Simulation summary

1. hydroxylated wurtzite ZnO(0001), with 5.6 bridging OH per nm², surface O atom (bonded to H and Zn; accepting an H bond from O; 0.6 Å above the adsorbate-free surface's top heavy atom) beside the adsorbed product of the step O-H* + ZrCp(NMe2)3 → O-Zr(C5H5)(NMe2)2* + HNMe2, coverage 0.92 per nm²: r²SCAN ΔSCF on r²SCAN+rVV10 geometries (remark: its lab check passed, but had no case like this; the slab has an unscreened polarization field; the product may have lower forms) final-state (screening) contribution to the O 1s binding energy shift from the substrate line 1.10 eV